DFT results

Within r2SCAN+SOC, a lutetium atom occupying an yttrium lattice site in tetragonal Cu4Y (space group I4/mmm) (16.7% Lu) is found to have a density of states within about 0.4 eV of the Fermi level of 0.433 states/eV per atom.
Within r2SCAN, neutral antisite scandium on the iridium sublattice in trigonal Ir3Sc3Ge2Si (space group P31m) (27-atom cell) is found to have a density of states within about 0.4 eV of the Fermi level of 0.268 states/eV per atom.
Within HSE06, neutral antisite aluminum on the tin sublattice in tetragonal SnAlSc6 (space group P4/mmm) (32-atom cell) is found to have a density of states within about 0.4 eV of the Fermi level of 1.168 states/eV per atom.
An indium atom occupying a silver lattice site (10-fold site) in triclinic Ga4Ag8Sr (space group P-1) (1 in 16) was studied in LDA, where its density of states within about 0.4 eV of the Fermi level equals 0.313 states/eV per atom.
tetragonal Ni4Co3W (space group I4/mmm) was studied in r2SCAN+rVV10, where its density of states within about 0.4 eV of the Fermi level equals 0.792 states/eV per atom, its spin polarisation near the Fermi level equals -42.69 % and its largest spin moment on one atom equals 2.081 μB.
A neutral hydrogen interstitial in tetragonal Mo2WNb (space group P4/mmm) (32-atom cell) was studied in r2SCAN, where its density of states within about 0.4 eV of the Fermi level equals 0.451 states/eV per atom.
Within r2SCAN+SOC, tetragonal AlPd6Mo (space group P4/mmm) is found to have a density of states within about 0.4 eV of the Fermi level of 0.543 states/eV per atom, a largest spin moment on one atom of 1.016 μB and a largest orbital moment on one atom, in size of 0.017 μB.
Within r2SCAN, tetragonal GaCo2Y2 (space group P4/mbm) (remark: doubtful: it relaxed to a cell whose proportions differ from the given one's by over 8%) is found to have a density of states within about 0.4 eV of the Fermi level of 0.803 states/eV per atom, a spin polarisation near the Fermi level of -31.67 %, a shear modulus (Hill average) of 28.30 GPa, a Young's modulus (Hill average) of 74.91 GPa, an elastic constant C11 of 90.58 GPa and an elastic constant C12 of 46.42 GPa.
rhombohedral Mn3CrHf2 (space group R-3m) was studied in OFR2 (remark: doubtful), where its density of states within about 0.4 eV of the Fermi level equals 0.811 states/eV per atom, its spin polarisation near the Fermi level equals 23.84 % and its largest spin moment on one atom equals 1.430 μB.
Within HSE03, IrAg2CuAl4 (space group P3m1) is found to have a density of states within about 0.4 eV of the Fermi level of 0.218 states/eV per atom.
Neutral antisite gallium on the silicon sublattice in trigonal Ga3NiSc3Si2 (space group P31m) (27-atom cell) was studied in LDA, where its density of states within about 0.4 eV of the Fermi level equals 0.440 states/eV per atom.
orthorhombic SnInAgCuNi2 (space group Amm2) was studied in SG4, where its density of states within about 0.4 eV of the Fermi level equals 0.485 states/eV per atom.